DFT results

[HSE] α-quartz SiO2 (#154), N-for-O substitution next to H at an interstitial site (N_O–H_i), charge -1, spin 1/2, about C1 symmetry, nucleus: O with 2 Si at 1.59 to 1.66 Å, 2.58 Å from the atom with the most spin (remark: this charge is never the stable one): isotropic ¹⁷O hyperfine coupling a = -145 MHz, axial ¹⁷O hyperfine coupling b (A∥ = a + 2b) = -5.54 MHz, quadrupole coupling eQVzz/h of ¹⁷O = -5.58 MHz, field-gradient asymmetry η = 0.27, net spin on the atom (in its Voronoi cell) = 0.056 electrons, net s spin on the atom (in its PAW sphere) = 0.015 electrons
[PBEsol on HSE06 geometries] baddeleyite-type HfO2, C-for-O substitution next to a F-for-O substitution (C_O–F_O), charge +2, spin 1/2, on the O site with 3 Hf at a mean 2.08 Å and the O site with 3 Hf at a mean 2.08 Å, about C1 symmetry, nucleus: O with 3 Hf at 2.05 to 2.13 Å, 2.77 Å from the atom with the most spin: isotropic ¹⁷O hyperfine coupling a = -5.04 MHz, axial ¹⁷O hyperfine coupling b (A∥ = a + 2b) = -3.81 MHz, net spin on the atom (in its Voronoi cell) = 0.030 electrons